Computed values

monoclinic BaEu$_{2}$Cu$_{6}$Al$_{3}$ (space group C2/m), +3.6% equibiaxial strain in (010); r2SCAN; DOS within ~0.4 eV of E$_{F}$: 1.277 states/eV per atom; spin polarization around the Fermi energy: 63.58 %; maximum site-projected spin moment: 6.547 μ_B
orthorhombic TiRuSb$_{2}$O$_{8}$ (space group Amm2); PBEsol; DOS within ~0.4 eV of E$_{F}$: 0.405 states/eV per atom
FePtNi14 (space group Amm2), -1.5% biaxial strain in the (100) plane; r2SCAN; DOS within ~0.4 eV of E$_{F}$: 1.032 states/eV per atom; spin polarization around the Fermi energy: -73.34 %; maximum site-projected spin moment: 3.169 μ_B; elastic strain energy: 7.518 meV atom⁻¹; average of the two in-plane principal stresses (tension taken as positive): -7.384 GPa
CaCoGe (space group Pnma), at 6 GPa; PBEsol; DOS within ~0.4 eV of E$_{F}$: 0.704 states/eV per atom; G$_{VRH}$: 55.83 GPa; E$_{Hill}$: 144.6 GPa; enthalpy relative to the P4/nmm phase: 34.45 meV atom⁻¹; Poisson's ratio (Voigt–Reuss–Hill average): 0.295; polycrystalline P-wave velocity: 5.672 km/s
monoclinic BiSb$_{3}$Te$_{6}$ (space group C2/c); r2SCAN; DOS within ~0.4 eV of E$_{F}$: 0.567 states/eV per atom
tetragonal BaCaMnCoO$_{5}$ (space group I4/mmm), +2% strain along [001], no Poisson relaxation; optPBE-vdW; DOS within ~0.4 eV of E$_{F}$: 0.541 states/eV per atom; spin polarization around the Fermi energy: -37.80 %; maximum site-projected spin moment: 3.074 μ_B
tetragonal RhCo$_{2}$Fe$_{9}$ (space group P4/mmm); v2-sregTM; DOS within ~0.4 eV of E$_{F}$: 1.618 states/eV per atom
monoclinic Si$_{8}$Ge$_{3}$C$_{3}$Sn$_{2}$ (space group Pm); r2SCAN+rVV10; DOS within ~0.4 eV of E$_{F}$: 0.100 states/eV per atom
orthorhombic Ta$_{6}$CN$_{5}$ (space group Amm2); optPBE-vdW; DOS within ~0.4 eV of E$_{F}$: 0.134 states/eV per atom
ZrTiN2 (space group C2); LDA; DOS within ~0.4 eV of E$_{F}$: 0.406 states/eV per atom
monoclinic Hf$_{2}$CrSi$_{2}$ (space group C2/m), magnetic ordering: ferromagnetic; MS1; DOS within ~0.4 eV of E$_{F}$: 0.531 states/eV per atom; spin polarization around the Fermi energy: -3.24 %; maximum site-projected spin moment: 1.735 μ_B
hexagonal NbMoSeTe$_{3}$ (space group P$\bar{6}$m2), -1.5% axial strain in the [1$\bar{1}$00] direction; LAK; DOS within ~0.4 eV of E$_{F}$: 0.542 states/eV per atom
tetragonal Mo$_{5}$Ge$_{3}$ (space group I4/mcm), -0.75% axial strain in the [001] direction; r2SCAN+SOC; DOS within ~0.4 eV of E$_{F}$: 0.625 states/eV per atom
rhombohedral Ag$_{3}$CuBr$_{8}$ (space group R$\bar{3}$m), at a pressure of 1 GPa; GFN1-xTB (tight binding); DOS within ~0.4 eV of E$_{F}$: 0.741 states/eV per atom
PuAl3 (space group Pm-3m), +4.5% biaxial strain in the (001) plane, other dimensions held; HSE06; DOS within ~0.4 eV of E$_{F}$: 0.330 states/eV per atom
Hf2TiIrO8 (space group C2/m), -4.5% biaxial strain in the (001) plane; r2SCAN; DOS within ~0.4 eV of E$_{F}$: 0.251 states/eV per atom; spin polarization around the Fermi energy: -68.55 %; maximum site-projected spin moment: 0.634 μ_B; elastic strain energy: 43.82 meV atom⁻¹; average of the two in-plane principal stresses (tension taken as positive): -13.11 GPa